DFT results

formula & space group & method & real part ε1 of the complex permittivity for 633 nm light & imaginary permittivity ε″ at 633 nm \\
\hline
orthorhombic Al6W & Cmcm, #63 & r2SCAN meta-GGA & 16 & 27 \\
cubic GeIrSr & P213, #198 & r2SCAN meta-GGA & 4.5 & 19 \\